Computed values

ωB97M-V/SMD//B3LYP-D4 predicts that the second transition state in the aqueous cleavage of the Si-N bond of Si(OSiH3)2(NH2)-NHSiH3 (a cluster model of silicon oxynitride) by HF with HCl (3 further explicit waters, etchant at 1 mol/L, its parts already together, associative path; at this point: H transfer) has a Wiberg bond index of the Si–N bond to the leaving group of 0.64, a charge of the central Si in Knizia's intrinsic atomic orbital scheme of 1.86 e and an IAO charge on the leaving N of -1.09 e.
r2SCAN+rVV10 gives a Ge dangling bond (backed by three Ge) near the interface of GeO2 on Ge(111) (1.0 Å into the Ge from interface 1, total charge 0, reaction: Ge• + H2 → Ge-H + H) (remark: one path at one site in one model; the released atom ends up bonded, not free; may include a change elsewhere in the stack; the reactants have a lower arrangement; not checked against measurements) a forward energy barrier of 0.95 eV and an energy change of the reaction (products minus reactants) of 0.12 eV.
r2SCAN on r2SCAN+rVV10 geometries predicts that a surface O atom (bonded to H and 2 Al, and to Al of the adsorbate; donating 2 H bonds to O; 0.1 Å below the adsorbate-free surface's top heavy atom; one of 2 alike) beside the adsorbed product of the step O-AlH2(NEtMe2)* + H2O → O-AlH(OH)(NEtMe2)* + H2 (earlier: AlH3(NEtMe2) binds at O-H and loses H as H2) on hydroxylated (0001) surface of α-Al$_2$O$_3$ with a bridging OH density of 15.3 nm⁻² (coverage 0.73 per nm²) (remark: the product may have lower forms) has a Bader atomic charge q(O) in the electronic ground state of -1.56 e, a Q$_{Bader}$ of O (final state, incl. core-hole charge) of -0.97 e and a peak-to-peak variation of the initial-state oxygen 1s shift among like atoms of 0.26 eV.
HSE06 on r2SCAN geometries gives a Zn atom (bonded to 4 O; 2.28 Å from the defect) at interstitial H (charge -1; as a hydroxyl; nearest metals Zn at 2.3 Å, Zn at 2.3 Å, Zn at 2.6 Å, Zn at 2.7 Å and In at 2.8 Å) in a-InGaZnO (In:Ga:Zn = 1:3:6) (remark: such values missed their lab check; a learned potential made the glass; metals trap two of the electrons, and in HSE06 such forms are almost never as stable as charge +1) a ⁶⁷Zn NQCC (C_Q) of 24.2 MHz.
HSE06 on r2SCAN geometries predicts that an O atom (bonded to 2 Ga and 1 Zn; 3.42 Å from the defect) at interstitial H (charge -1; as a hydroxyl; nearest metals Ga at 2.4 Å, Ga at 2.4 Å, Ga at 2.7 Å, Zn at 2.8 Å and Ga at 3.1 Å) in Ga-Zn-O in the amorphous phase (Ga:Zn at. ratio 2:1) (remark: such values missed their lab check; a learned potential made the glass; metals trap two of the electrons; includes a lasting rearrangement of the glass) has a C_Q(¹⁷O) of 4.45 MHz.
PBEsol on HSE06 geometries predicts that iridium replacing silicon in zinc-blende SiC (3C polytype, charge 0, spin 1/2, about Cs symmetry, nucleus: C with 4 Si at 1.88 to 1.89 Å, 4.77 Å from the atom with the most spin, mean of 2 alike, the 2nd highest in isotropic coupling's size of 4 such) (remark: probably depends on the cell's size) has a carbon-13 contact hyperfine coupling of 12.5 MHz, an axial component b of the carbon-13 hyperfine tensor (A∥ = a + 2b) of 0.59 MHz and a site spin magnetisation (Voronoi-cell integration) of 0.008 electrons.
binary-encounter-Bethe (BEB) theory on G0W0 levels//ωB97X-D3(BJ) gives gaseous LaCl3(py) (name: trichloro(pyridine)lanthanum) (remark: not checked against measurements) a total EI cross section (12 eV) of 1.20 Å², a total EI cross section (15 eV) of 5.34 Å², a total EI cross section (20 eV) of 11.7 Å², a total EI cross section (30 eV) of 20.5 Å², a total EI cross section (50 eV) of 27.5 Å² and a total EI cross section (70 eV) of 28.7 Å².
B3LYP-D4/C-PCM gives the second transition state in the aqueous cleavage of the B-O bond of B(OH)2-OSi(OH)3 (a cluster model of borosilicate glass) by HF (4 further explicit waters, etchant at 1 mol/L, associative path; at this point: H transfer) a d(B–O) for the bond to the leaving group of 1.549 Å and an unsigned wavenumber of the imaginary mode of 522 cm^-1.
rev-vdW-DF2//r2SCAN+rVV10 gives the reaction 1/2 H2(g) → H(surface) on initially bare NbN(100), after adsorbing 10.3 H per nm² (0.78 nm² cell) (remark: not checked against measurements; a rebuilt layer, which a real surface needn't reach) an average ΔE of reaction over the coverage range from zero to the present coverage of -0.06 eV and a mean differential reaction energy over the coverage step from 7.7 per nm² to this coverage of -0.10 eV.
r2SCAN+rVV10 gives a zero-bias junction of FE Hf$_{0.5}$Zr$_{0.5}$O$_2$(001) (Pca2_1) with Ta-terminated TaN(111) on both sides (10 cation planes thick, ordered alloy, rock-salt TaN strained to fit the film, abrupt single-domain model, polarization counted from cubic fluorite) (remark: not checked against measurements; an electrode reconstructed) an out-of-plane electric field in the film (negative when opposite to the polarization) of 3.5 MV/cm.
PBEsol predicts that the band of the antisymmetric N-H stretch of hydrogen-bonded NH2 bonded to Si (2 modes per cell) at the reacting site before the step N-H* + SiMe3(NMe2) → N-SiMe3* + HNMe2 on β-Si3N4(10-10) with 4.5 NH2 and 4.5 NH per nm² (1.3 nm² cell) (remark: not checked against measurements) has an infrared band strength per cell for out-of-plane polarisation of 1.0 km/mol.
TASK gives gallium on the hafnium site near the interface of a-HfO$_2$ on a-In$_3$GaZn$_2$O$_8$ (5.8 Å into the amorphous HfO2 from interface 2, at a site bonded to 6 O) (remark: one site in one model; shallow levels aren't counted) a stable charge state at the VBM of amorphous In$_3$GaZn$_2$O$_8$ of 1 e and a stable charge state at the CBM of amorphous In$_3$GaZn$_2$O$_8$ of -1 e.